{"formula": "Ni2Al9", "sg": "P2_1/c", "case": "neutral Vac_Al (site 5 of 5), periodic cell with 44 atoms", "xc": "SG4", "DOS near EF (about ±0.4 eV) [states/eV per atom]": 0.319}
{"formula": "1T-vanadium disulfide", "case": "Ti_V, 1/9 substitution", "xc": "DFT-LDA", "DOS near EF (about ±0.4 eV) [states/eV per atom]": 0.653, "spin polarisation near the Fermi level [%]": 9.40, "total spin moment per cell [μB]": 4.013, "largest atomic spin magnetic moment [μB]": 0.475}
{"formula": "Sc3Te4", "sg": "Pbam", "case": "neutral Vac_Te (4-fold site), periodic cell with 28 atoms", "xc": "r²SCAN", "DOS near EF (about ±0.4 eV) [states/eV per atom]": 0.499}
{"formula": "Ti6RuAlC4", "sg": "P-6m2", "case": "Si_Al, 1/4 substitution", "xc": "HSE", "DOS near EF (about ±0.4 eV) [states/eV per atom]": 0.284}